NiSe6Br2 (P-1) was studied in MS1 (remark: doubtful: it includes the strain energy of another functional's geometry), where its ΔHf equals -0.1 eV/atom. Li5Cd4 (P-3m1) was studied in SCAN+rVV10 (remark: doubtful: it includes the strain energy of another functional's geometry), where its ΔHf equals -0.3 eV/atom.